Simulation summary

Task: estimate the LAK on r2SCAN geometries result for 4H-SiC (P63mc) with Mg on 1.56% of the C sites (7.6×10²⁰ cm⁻³) (periodic array of neutral dopants, site beside 4 Si (hexagonal), at the undoped r2SCAN lattice, site symmetry m, no spin-orbit coupling) (remark: not checked against measurements; another form is close in energy, and other methods may prefer it).
Answer: computed mean energy of the lowest minority-spin impurity band in the gap (above the valence band edge) 1.64 eV, computed bottom of the lowest minority-spin impurity band in the gap (above the valence band edge) 1.50 eV, computed top of the lowest minority-spin impurity band in the gap (above the valence band edge) 1.70 eV, filling of the lowest minority-spin impurity band in the gap 100 %, share on Mg of the lowest minority-spin impurity band in the gap 1 % and share on Mg's neighbors of the lowest minority-spin impurity band in the gap 30 %